Simulation summary

Compound & Space group & Case & Functional & Work function [eV] \\
\hline
ThSb$_2$ (100) surface & P4/nmm & 6.5 Å thick film & rev-vdW-DF2 & 4.24 \\
MnAu$_2$ (110) surface & I4/mmm & 4.7 Å thick film & GGA-PBEsol & 4.81 \\
Fe & - & (110) thin film, film thickness ~8 Å & GGA-PBE & 4.79 \\
MgIn$_2$Sb (010) surface & Cm & 4.1 Å thick film & PBE+D3(BJ) & 4.24 \\
In$_2$SbBi (010) surface & P2$_1$/m & 9.7 Å thick film & GGA-PBEsol & 4.12 \\
Ti$_2$PtPdSi$_2$ (100) surface & Pmn2$_1$ & 7.6 Å thick film & r²SCAN & 4.56 \\
FeGeSi (010) surface & Ima2 & 5.7 Å thick film & GGA-PBEsol & 4.64 \\
TaNbC$_2$ (11$\bar{2}$0) surface & P$\bar{6}$m2 & 4.5 Å thick film & GGA-PBE & 4.00 \\
MnFeTe2 & P-3m1 & (10-10) surface, 3.6 Å film & DFT-LDA & 4.71 \\
TiNiSi4 & R-3m & (11-20) surface, 3.6 Å film & GGA-PBEsol & 4.35 \\
IrPtGeSi (110) surface & Pmc2$_1$ & 9.3 Å thick film & r²SCAN+SOC & 4.75 \\
AuCuSn$_2$ (11$\bar{2}$0) surface & P$\bar{6}$m2 & 4.2 Å thick film & r²SCAN & 4.48 \\